{"formula": "Hf2Ga2Al", "sg": "Fdd2", "case": "(100) surface, 9.3 Å film", "xc": "BLYP", "electron work function [eV]": 3.43}
{"formula": "Ag3Cu7", "sg": "P4/mmm, #123", "case": "(110) face, thickness t = 4.0 Å", "xc": "HSE12s", "electron work function [eV]": 4.36}